First-principles data

- bare monoclinic HfO2(-111), surface O atom (bonded to 2 Hf, and to Si of the adsorbate; 0.1 Å above the adsorbate-free surface's top heavy atom) beside intact adsorbed Si2Cl6, coverage 0.76 per nm²: r2SCAN+rVV10 (remark: at best metastable, as a reacted form is lower) shortest O–Hf bond 2.16 Å, max. O-Hf bond distance 2.24 Å, surface–adsorbate O–Si bond length 1.64 Å